compound, case, functional, remark, "transition-state energy relative to that on the clean surface, both referenced to the gas phase [eV]"
the reaction HI* → H* + I* on Ru(0001) precovered with 1.3 dmpd per nm², "1.59 nm² cell, dmpd: 2,4-dimethylpentadienyl", optB88-vdW//rev-vdW-DF2, the same calculation in rev-vdW-DF2 missed its lab check on clean surfaces' barriers; the clean surface's value is doubtful; the saddle is mainly another motion than the bond's breaking; the clean surface's cell may differ in width, 0.16
H elimination step Mo(N(CH3)2)4(ad) → Mo(CH3NCH2)(N(CH3)2)3(ad) + H(ad) on Zn-modified Mo(110) (14.3 Zn adatoms/nm²), 1.75 nm² of surface per periodic cell, optB88-vdW//rev-vdW-DF2, "the same calculation in rev-vdW-DF2 missed its lab check on clean surfaces' barriers; the barrier may be too high, as the path starts above the reactants' lowest state; it binds differently on the clean surface", 3.84